DFT results

With HSE06 ΔSCF on r2SCAN geometries, we obtain for a Ga atom (with a share of the trapped electrons; neighbours O at 1.92, 1.95 and 1.97 Å; H at 1.95 Å; nearest metal Ga at 2.48 Å; 1.46 Å from the defect) at an O vacancy holding one H (charge -1; as H on metal; the missing O was bonded to 3 Ga; nearest metals Ga at 1.5 Å, Ga at 1.8 Å, Ga at 2.2 Å, Ga at 3.3 Å and Ga at 3.4 Å) in amorphous Ga2O3 (remark: not checked against measurements; a learned potential made the glass; metals trap two of the electrons; without the cell's charged background, about 0.2 eV higher per unit of positive charge) a core-level Ga 2p binding-energy shift (relative to its element's mean in the defect-free film) of -0.48 eV.

Calculations on an N atom (in C6H17HfN2O; bonded to 2 C and Hf, and to Ga of the surface) of the adsorbed product of the step O-Hf(NEtMe)3* + H2O → O-Hf(NEtMe)2(OH)* + HNEtMe (earlier: Hf(NEtMe)4 binds at O-H and loses NEtMe as HNEtMe) on amorphous InGaZnO4 with 6.9 OH groups/nm² (coverage 0.86 per nm²) with HSE06 ΔSCF on r2SCAN+rVV10 geometries (remark: not checked against measurements; one small patch, and a learned potential made the glass; the surface is metastable, as it has a lower form; the product may have lower forms) yield a core-level N 1s binding-energy shift (relative to N bonded to 2 C and Hf in gaseous Hf(NEtMe)4) of 0.18 eV.

Calculations on Ta4N5 (I4/m) with RPBE on rescaled r2SCAN geometries yield an energy of formation of -0.9 eV per atom.

With r²SCAN, we obtain for one extra Cu atom in ZrB2 (P6/mmm) (having taken the site of one B, which it pushed off) a magnetic moment of Cu of 0 μB, a relaxation volume of 21.2 Å³ and a shortest Cu-B distance of 2.00 Å.

With r2SCAN+rVV10, we obtain for the reaction AlI2* + F* + SiI4(g) → AlI3* + SiFI3(g) at a top Al atom (originally bonded to 6 F) on α-AlF3(01-12) at its sixfold-coordinated site (1.92 nm² cell) (remark: not checked against measurements; a state may be metastable) a reaction energy of the ligand's uptake of 1.68 eV.

With r²SCAN, we obtain for Bi migration by the vacancy mechanism in Ni2Al3 (P-3m1) (on Al's site, paired with a vacancy of Al, rich limits set by the pure elements or spontaneous vacancies, ignoring other compounds) (remark: this method missed its lab check; an upper bound; diffusion in real samples may be far faster) an activation energy of diffusion with equilibrium vacancies (Ni-rich) of 2.79 eV and an activation energy of diffusion with equilibrium vacancies (Al-rich) of 3.86 eV.

With r2SCAN on r2SCAN+rVV10 geometries, we obtain for intact adsorbed O3 on bare Si0.5Ge0.5(100) slab with surface dimers buckled in a p(2 × 2) pattern (coverage 0.82 per nm²) (remark: one random arrangement of the alloy; at best metastable, as a reacted form is lower) a shift of the vacuum level by the adsorbate (relative to the adsorbate-free surface) of 0.52 eV.

With r2SCAN on r2SCAN+rVV10 geometries, we obtain for an F atom (bonded to In of the surface) of the adsorbed product of the step WF6 → WF5* + F* on clean (110) surface of InP (coverage 0.68 per nm²) (remark: the product may have lower forms) a Bader charge of F (ground state) of -0.73 e, a Bader charge of F (with the core hole, counting its charge) of 0.00 e and an adsorbate's gain of Bader electrons with the core hole (which overstates the charge transfer) of 0.19.

Calculations on the O_N-Si_B complex in BN (F-43m) (charge +1, spin 1/2, about Cs symmetry, nucleus: B with 4 N at 1.55 to 1.57 Å, 2.39 Å from the atom with the most spin, mean of 2 alike) with DD-PBE0 on HSE06 geometries (remark: this charge is never the stable one; the sign means little, as η is near 1) yield a quadrupole coupling eQVzz/h of ¹¹B of -0.21 MHz.

Calculations on C54-TiSi2(131), Si/Ti termination, with C in a subsurface interstitial site (axes a < b < c, 1.4 C atoms/nm², most stable site up to 2.15 Å deep) with rev-vdW-DF2 (remark: this method missed its lab check on pure metals; a host atom moved far off its site) yield an absorption energy (C taken from gaseous CH4 minus 2 H2, negative if exothermic) of 1.90 eV and an energy relative to C on the surface of 0.18 eV.

With HSE06-D3(BJ)//r2SCAN+rVV10, we obtain for the reaction O-H* + Ti(C5Me5)(OMe)3 → O-Ti(C5Me5)(OMe)2* + MeOH (first ligand exchange) on hydroxylated α-Al2O3(0001) with 15.3 bridging OH per nm² (1.37 nm² cell) (remark: r2SCAN+rVV10 missed its lab check on barriers; other bonds change too) a reverse barrier (from the adsorbed products) of 1.06 eV.

With optB88-vdW, we obtain for SnS2 (P-3m1) (1T polytype, in tension along [0001], other stresses relaxed) a true tensile stress (at 13.4% tensile strain) of 1.46 GPa, a true tensile stress (at 15% tensile strain) of 1.43 GPa and a true tensile stress (at 17.5% tensile strain) of 1.41 GPa.

With r²SCAN, we obtain for N on O's site next to Ti on In's site in bixbyite In2O3 (Ia-3) (charge 0, C1 symmetry, local vibrational mode: the 2nd highest of 3, mostly of atoms other than the defect's N, in a phonon gap) (remark: its lab check passed, but had no case like this; the structure may be metastable in r2SCAN) a harmonic wavenumber of 277 cm-1, a harmonic wavenumber (¹⁵N in place of ¹⁴N at the defect's N) of 277 cm-1 and a harmonic wavenumber (⁴⁶Ti in place of ⁴⁸Ti at a Ti 1.85 Å from the defect's N) of 278 cm-1.

Calculations on an O atom (bonded to 1 Ga at 2.05 Å, 2 Zn at 2.05 to 2.13 Å and 1 In at 2.09 Å; 2.9 Å from the defect's centre; 6.2 Å into the amorphous InGaZnO4 from the interface) at an O vacancy with added F (charge +1; 3.5 Å into the amorphous InGaZnO4 from the interface) in a stack of amorphous SiO2 on amorphous InGaZnO4 (model 2) with r2SCAN ΔSCF on HSE06 geometries (remark: atoms' shifts narrowly missed their lab check; one small model of the interface) yield a core-level O 1s binding-energy shift (relative to the mean line inside the amorphous InGaZnO4 without the defect) of 0.08 eV.

With ωB97M-V//ωB97X-D3(BJ), we obtain for gaseous SbMe(OSiMe3) (name: methyl(trimethylsiloxo)antimony) (remark: not checked against measurements) an adiabatic ionization energy of 7.06 eV.

With r²SCAN, we obtain for C substituting for Si at the metastable form of the coincidence interface of Si-terminated NiSi2(111) with N-terminated TiN(111) (one solute atom per 0.88 nm², matched at 7:12 surface cells, rotated by 10.9°, TiN strained by -2.8% and -2.8%) (remark: not checked against measurements; an idealized interface, with no sites tried inside the TiN; the clean interface may be only metastable; the conductor would break within itself first; the fracture surfaces are metastable) a free-surface segregation energy from its most stable form, off the lattice sites beside an empty Si site, in bulk NiSi2 (negative if bound) (solute on the TiN fracture surface) of -3.43 eV.